WMoSeSTe2, sheet; HSE06@PBE (remark: doubtful); electron affinity 4.05 eV
SnGePCl in Pmn2₁, no. 31, 2D form, layer count 1; LDA; electron affinity 4.51 eV
ZrHfSe₄ in P2₁/m, no. 11, 2D form, thickness of 2 layers; HSE03; electron affinity 5.04 eV
ZnSiS3 in Cc, (010) surface, 22.2 Å film; HSE06@PBE; electron affinity 3.93 eV
SnSiO₄ in P4̄2₁m, no. 113, (100) face, t_film = 8.9 Å; PBEsol+D3(BJ); electron affinity 5.46 eV
InBP₂ in R3m, no. 160, (112̄0) face, t_film = 7.4 Å; rSCAN; electron affinity 4.47 eV
AlGa₅N₆ in P31m, no. 157, (101̄0) face, t_film = 4.8 Å; HSE06@PBE; electron affinity 3.92 eV
Bi₂Te₃ in R3̄m, no. 166, 2D form, layer count 1; PBE+D3; electron affinity 4.48 eV [observed: Bi2Te3 (R-3m): electron affinity 5.2 eV]
Cd2I3Cl in R-3m, sheet, 3 layers; PBE+D3(BJ); electron affinity 4.27 eV
Cd₄LaNaP₄ in P2/m, no. 10, (100) face, t_film = 14.0 Å; HSE06@PBE; electron affinity 2.95 eV
MgZn4S5 in I-4, (100) surface, 12.8 Å film; PBE0@PBE; electron affinity 3.71 eV
I-WCu₂S₄, 2D form, thickness of 2 layers; HSE03; electron affinity 4.03 eV
Ge₄Si in C2/m, no. 12, (100) face, d_slab = 11.6 Å, hydrogen termination; WC; electron affinity 3.66 eV
ZnCuO₂, thin (110)-oriented layer, approximately 8 Å in thickness, {110}-oriented in the parent tetragonal frame, magnesium in place of the outermost copper; PBEsol; electron affinity 3.97 eV
CaTlScN2 in R3m, (11-20) surface, 6.8 Å film; PBEsol; electron affinity 2.38 eV
wurtzite AlAs in P63mc, (10-10) surface, 10.5 Å film; PBE; electron affinity 3.77 eV [observed: AlAs (zincblende, F-43m): electron affinity 3.51 eV (298 K)]